Computed values

[transition-state theory on rev-vdW-DF2//r2SCAN+rVV10] Si(100)-(2×1), with one H on each dimer atom, reaction Si-H* + Ru(tmm)(CO)3 → Si-Ru(CO)3(tmm·H)* (Ru(tmm)(CO)3 = tricarbonyl(trimethylenemethane)ruthenium) at a full inhibitor layer of butylphosphonic acid (bound by BuPO3H2 + H* → PC4H10O3* + H2; 5.1 per nm²), less one molecule per cell,, 1.18 nm² cell, gas at 10 Pa (remark: not checked against measurements; a surface atom is drawn up, over an unknown barrier; from a constrained structure, not a true saddle; other bonds change too; the final products' energy is unknown; with estimated vibrations): log10(r_net / s⁻¹) per site at 150 °C, competing reactions neglected = -60.9, log10(r_net / s⁻¹) per site at 250 °C, competing reactions neglected = -49.1, log10(r_net / s⁻¹) per site at 350 °C, competing reactions neglected = -41.1
[transition-state theory on optB88-vdW//r2SCAN+rVV10] pristine Cu(111), reaction Si(nBu)(OH)3 → C4H11O3Si* + H* (by C-H scission; Si(nBu)(OH)3 = butyltrihydroxysilane), in-plane cell area 0.88 nm², pressure of the gas 10 Pa (remark: r2SCAN+rVV10 missed its lab check on sticking probabilities; assumes that the H is carried off; crowded by its periodic images; with estimated vibrations): log10(r_net / s⁻¹) per site at 150 °C, competing reactions neglected = -7.6, log10(r_net / s⁻¹) per site at 250 °C, competing reactions neglected = -6.5, log10(r_net / s⁻¹) per site at 350 °C, competing reactions neglected = -5.7, log10(r_net / s⁻¹) per site at 450 °C, competing reactions neglected = -5.1
[transition-state theory on rev-vdW-DF2//r2SCAN+rVV10] a-Al₂O₃ (7.2 OH/nm²), reaction [C6H5O]* + MoCl5 → Cl* + [C6H5O]MoCl4 at a full inhibitor layer of phenol (bound by phenol + OH* → C6H5O* + H2O; 3.6 per nm²), in-plane cell area 1.11 nm², pressure of the gas 10 Pa (remark: not checked against measurements; from a constrained structure, not a true saddle; one patch of a glass that a learned potential made; the constraint may raise the top; the products lie above the transition state; the slab has a lower form; with estimated vibrations): log10(r_net / s⁻¹) per site at 250 °C, competing reactions neglected = -6.7, log10(r_net / s⁻¹) per site at 400 °C, competing reactions neglected = -5.7, log10(r_net / s⁻¹) per site at 550 °C, competing reactions neglected = -5.1
[transition-state theory on optB88-vdW//r2SCAN+rVV10] a-Ta₂O₅ (4.7 OH/nm²), reaction O-[C5H13O2Si]* + HfCl4 → O-HfCl3* + [C5H13O2Si]Cl at a full inhibitor layer of trimethoxy(propyl)silane (bound by Si(nPr)(OMe)3 + H* → SiC5H13O2* + CH4O; 1.6 per nm²), in-plane cell area 1.27 nm², pressure of the gas 10 Pa (remark: not checked against measurements; one patch of a glass that a learned potential made; the slab has a lower form; with estimated vibrations): log10(r_net / s⁻¹) per site at 150 °C, competing reactions neglected = -10.7, log10(r_net / s⁻¹) per site at 250 °C, competing reactions neglected = -6.2, log10(r_net / s⁻¹) per site at 350 °C, competing reactions neglected = -4.0
[transition-state theory on rev-vdW-DF2//r2SCAN+rVV10] pristine Mo(110), reaction MoO2Cl2 → MoO2Cl2* (between the inhibitors) at a full inhibitor layer of butanal (bound by butanal → C4H7O* + ½ H2; 5.9 per nm²), in-plane cell area 1.54 nm², pressure of the gas 10 Pa (remark: not checked against measurements; from a constrained structure, not a true saddle; other bonds change too; the adsorbed precursor is ionized, so this holds only at about one per cell; the top may be a constrained point on the way into the layer; with estimated vibrations): log10(r_net / s⁻¹) per site at 250 °C, competing reactions neglected = -9.3, log10(r_net / s⁻¹) per site at 400 °C, competing reactions neglected = -7.5, log10(r_net / s⁻¹) per site at 550 °C, competing reactions neglected = -7.8
[transition-state theory on rev-vdW-DF2//r2SCAN+rVV10] a-SiO₂ (4.1 OH/nm²), reaction O-H* + Ru(chd)(CO)3 → O-Ru(CO)3(chd·H)* (Ru(chd)(CO)3 = tricarbonyl(1,3-cyclohexadiene)ruthenium) at a full inhibitor layer of (dimethylamino)trimethylsilane (bound by SiMe3(NMe2) + H* → SiC3H9* + C2H7N; 2.8 per nm²), less one molecule per cell,, in-plane cell area 1.45 nm², pressure of the gas 10 Pa (remark: not checked against measurements; one patch of a glass that a learned potential made; the product can fall back, so it assumes a further step that takes 1 s; the slab has a lower form; with estimated vibrations): log10(r_net / s⁻¹) per site at 150 °C, competing reactions neglected = -19.2, log10(r_net / s⁻¹) per site at 250 °C, competing reactions neglected = -18.4, log10(r_net / s⁻¹) per site at 350 °C, competing reactions neglected = -17.9
[transition-state theory on r2SCAN+rVV10] non-crystalline HfO₂ with 6.7 OH nm⁻², on which O-H* + MoO₂Cl₂ → O-MoO₂Cl* + HCl has taken place, reaction MoO2Cl* + H2 → MoHO2* + HCl, in-plane cell area 1.19 nm², pressure of the gas 10 Pa (remark: not checked against measurements; no saddle was found; one patch of a glass that a learned potential made): log10(r_net / s⁻¹) per site at 150 °C, competing reactions neglected = -13.2, log10(r_net / s⁻¹) per site at 250 °C, competing reactions neglected = -10.0, log10(r_net / s⁻¹) per site at 350 °C, competing reactions neglected = -7.8, log10(r_net / s⁻¹) per site at 450 °C, competing reactions neglected = -6.3
[transition-state theory on r2SCAN+rVV10] pristine Ru(0001), reaction Ru(C6H6)(chd) → C12H13Ru* + H* (by C-H scission; Ru(C6H6)(chd) = (benzene)(1,3-cyclohexadiene)ruthenium) at a full inhibitor layer of butanethiol (bound by BuSH → C4H9S* + ½ H2; 5.7 per nm²), in-plane cell area 1.57 nm², pressure of the gas 10 Pa (remark: not checked against measurements; a surface atom is drawn up, over an unknown barrier; from a constrained structure, not a true saddle; the final products' energy is unknown; with estimated vibrations): log10(r_net / s⁻¹) per site at 150 °C, competing reactions neglected = -80.7, log10(r_net / s⁻¹) per site at 250 °C, competing reactions neglected = -65.5, log10(r_net / s⁻¹) per site at 350 °C, competing reactions neglected = -55.2
[transition-state theory on rev-vdW-DF2//r2SCAN+rVV10] clean TiN(100), reaction [C4H7O]* + Mo(PhEt)2 → [C4H7O]Mo(PhEt)* + PhEt (Mo(PhEt)2 = bis(ethylbenzene)molybdenum) at a full inhibitor layer of butanal (bound by butanal → C4H7O* + ½ H2; 5.6 per nm²), less one molecule per cell,, in-plane cell area 1.78 nm², pressure of the gas 10 Pa (remark: not checked against measurements; from a constrained structure, not a true saddle; the true top may be higher; with estimated vibrations): log10(r_net / s⁻¹) per site at 150 °C, competing reactions neglected = -15.1, log10(r_net / s⁻¹) per site at 250 °C, competing reactions neglected = -12.0, log10(r_net / s⁻¹) per site at 350 °C, competing reactions neglected = -9.9
[transition-state theory on optB88-vdW//r2SCAN+rVV10] pristine W(110), reaction HfCp2Cl2 → Hf(C5H5)2Cl* + Cl* (HfCp2Cl2 = dichlorobis(cyclopentadienyl)hafnium) at a full inhibitor layer of aniline (bound by aniline → C6H6N* + ½ H2; 2.0 per nm²), less one molecule per cell,, in-plane cell area 1.48 nm², pressure of the gas 10 Pa (remark: not checked against measurements; the product can fall back, so it assumes a further step that takes 1 s; with estimated vibrations): log10(r_net / s⁻¹) per site at 150 °C, competing reactions neglected = 2.0, log10(r_net / s⁻¹) per site at 250 °C, competing reactions neglected = 0.8, log10(r_net / s⁻¹) per site at 350 °C, competing reactions neglected = -1.6
[transition-state theory on HSE06-D3(BJ)//r2SCAN+rVV10] amorphous Si₃N₄ with 4.3 NH₂ and 4.3 NH per 100 Å² of surface, reaction [C2H3O2]* + Hf(OtBu)4 → OtBu* + [C2H3O2]Hf(OtBu)3 (Hf(OtBu)4 = tetrakis(tert-butoxo)hafnium) at a full inhibitor layer of acetic acid (bound by AcOH + NH2* → C2H3O2* + NH3; 4.3 per nm²), less one molecule per cell,, in-plane cell area 1.16 nm², pressure of the gas 10 Pa (remark: not checked against measurements; an unconfirmed saddle; crowded by its periodic images; its edge-sharing tetrahedra may be unusually reactive; one patch of a glass that a learned potential made; the slab has a lower form; with estimated vibrations): log10(r_net / s⁻¹) per site at 150 °C, competing reactions neglected = -35.1, log10(r_net / s⁻¹) per site at 250 °C, competing reactions neglected = -29.9, log10(r_net / s⁻¹) per site at 350 °C, competing reactions neglected = -26.3
[transition-state theory on rev-vdW-DF2//r2SCAN+rVV10] hydroxylated monoclinic ZrO2(-111), with 4.5 bridging OH per nm², reaction [C5H7O2]* + MoO2Cl2 → Cl* + [C5H7O2]MoO2Cl* at a full inhibitor layer of acetylacetone (enol) (bound by Hacac + OH* → C5H7O2* + H2O; 3.0 per nm²), 1.33 nm² cell, gas at 10 Pa (remark: not checked against measurements; an unconfirmed saddle; the product can fall back, so it assumes a further step that takes 1 s; with estimated vibrations): log10(r_net / s⁻¹) per site at 250 °C, competing reactions neglected = -12.6, log10(r_net / s⁻¹) per site at 400 °C, competing reactions neglected = -13.1, log10(r_net / s⁻¹) per site at 550 °C, competing reactions neglected = -13.4